DFT results

1. a shorted capacitor of polar (Pca21) Hf0.5Zr0.5O2 (001) between W(110) electrodes, 8 cation planes thick, ordered alloy, bcc W strained to fit the film, abrupt single-domain model, polarization counted from cubic fluorite, polarized from bottom to top, with one added H atom between cation planes 2 and 3 from the bottom, one per 79 Å², neutral cell: RPBE on r2SCAN+rVV10 geometries (remark: not checked against measurements) formation energy of the added H (relative to H2 at 0 K, uncorrected) 1.38 eV
2. short-circuited TiN(111)/Al0.67Sc0.33N(0001)/TiN(111) capacitor with a wurtzite film and Ti-terminated electrodes, 8 cation planes thick, ordered alloy with zigzag chains of the rarer cation, rock-salt TiN strained to fit the film, abrupt single-domain model, polarized from bottom to top, with one added H atom in the layer of cation plane 7 from the bottom, one per 55 Å², neutral cell: RPBE on r2SCAN+rVV10 geometries (remark: not checked against measurements; the electrode is strained by up to 5.6%) formation energy of the added H (relative to H2 at 0 K, uncorrected) 0.93 eV